Calculated properties

monoclinic RuPS in P2₁/c by r2SCAN → electron Fröhlich parameter α_e 0.309, stabilisation energy of the electron polaron 15 meV, conduction-band polaron mass 1.4 m_0, hole polaron coupling constant (Froehlich alpha) 0.265, polaron binding energy E_p (holes) 13 meV, polaron-renormalized hole effective mass 0.80 m_0